First-principles data

Crystal & Case & Method & Remark & Result \\
\hline
SiO2(101) (α-cristobalite, 4.9 single silanols/nm²) & reaction O-W(NtBu)2(NMe2)* + H → O-W(NtBu)2(NMeCH2)* + H2 (hydrogen abstraction by a radical; following O-H* + W(NtBu)2(NMe2)2 → O-W(NtBu)2(NMe2)* + HNMe2; the grafted W is bonded to one O of the surface), 1.63 nm² cell & RPBE//r²SCAN+rVV10 & not checked against measurements & activation barrier (from the adsorbed state) -0.01 eV; transition-state energy (relative to the separated reactants) 0.06 eV; reverse barrier (from the adsorbed products) 0.73 eV; overall barrier (largest rise from any state to a later one, desorption included) 0.07 eV \\
β-Si3N4(0001) (NH2: 6.0/nm², NH: 6.0/nm²) & reaction N-TaCl4* + N2H4 → N-TaCl3(NHNH2)* + HCl (co-reactant's ligand exchange; following N-H* + TaCl5 → N-TaCl4* + HCl; the grafted Ta is bonded to one N of the surface; one surface proton has also moved), 1.50 nm² cell & RPBE//r²SCAN+rVV10 & r2SCAN+rVV10 missed its lab check on barriers; a higher saddle may lie on the way; other bonds change too & activation barrier (largest rise from a minimum to a saddle) 1.37 eV; transition-state energy (relative to the separated reactants) 0.99 eV; reverse barrier (from an intermediate) 0.52 eV \\
monoclinic HfO2(-111) hydroxylated to 2.3 terminal OH/nm² and 2.3 bridging OH/nm² & reaction O-H* + O-WF5* → (O)2WF4* + HF (later ligand exchange; following O-H* + WF6 → O-WF5* + HF; the grafted W is bonded to two O of the surface), 1.31 nm² cell & rev-vdW-DF2//r²SCAN+rVV10 & r2SCAN+rVV10 missed its lab check on barriers & activation barrier 1.27 eV; reverse barrier (from the adsorbed products) 0.05 eV; overall barrier (largest rise from any state to a later one, desorption included) 1.83 eV \\
H-Ge(100) surface (2×1, 1 H on each dimer atom) & etch step (*Ge)Ge(OH)3 + H2O(g) + NH3(g) → *GeH + Ge(OH)4(g) + NH3(g) (H2O breaking the last Ge-Ge back bond, with NH3 as the proton's relay; once the site has reacted with 2 H2O), 1.28 nm² cell & HSE06-D3(BJ)//r²SCAN+rVV10 with a ωB97M-V cluster correction & r2SCAN+rVV10 missed its lab check on barriers & activation barrier (from the adsorbed state) 1.08 eV; transition-state energy (relative to the separated reactants) 0.13 eV; overall barrier (largest rise from any state to a later one, desorption included) 1.21 eV \\
Cl-Si(100) surface (2×1, 1 Cl on each dimer atom) & etch step (*Si)2(*SiCl)SiCl + ClF(g) → (*Si)2SiClF + *SiCl2 (ClF breaking the Si-Si dimer bond), 1.18 nm² cell & HSE06-D3(BJ)//r²SCAN+rVV10 & r2SCAN+rVV10 missed its lab check on barriers; a lower path may exist; for an etchant aimed at that atom, though a free one may go elsewhere & activation barrier (from the adsorbed state) 0.64 eV; transition-state energy (relative to the separated reactants) 0.48 eV; overall barrier (largest rise from any state to a later one) 0.64 eV \\